{"compound": "TiGe2", "space_group": "No. 180", "method": "r2SCAN", "bulk elastic modulus [GPa]": 125}
{"compound": "BaSrAu2Bi2", "space_group": "P-3m1", "method": "r2SCAN+rVV10", "bulk elastic modulus [GPa]": 48}
{"compound": "Cu2NbV3(PO4)6", "space_group": "No. 1", "method": "r2SCAN+U", "bulk elastic modulus [GPa]": 83}
{"compound": "BaGaIrO6", "space_group": "No. 149", "method": "r2SCAN", "bulk elastic modulus [GPa]": 84}